First-principles data

Task: estimate the DD-r²SCAN result for interstitial Mo in monoclinic HfO2 (P21/c) (net spin 1 μB at charge +1 and 0 μB at charge 0) (remark: the spin is unsure; such values missed their lab check).
Answer: vertical optical emission energy, conduction band to defect, charge +1 before capture 0.76 eV and E_abs for electron photoemission to the conduction band from q = 0 (vertical) 2.44 eV